{"compound": "PdAuIn4", "space_group": "P4/mmm", "system": "neutral Au-on-Pd antisite, 24-atom cell, from the pure elements", "method": "HSE06", "remark": "doubtful: it includes the strain energy of another functional's geometry", "formation enthalpy [eV]": 0.89}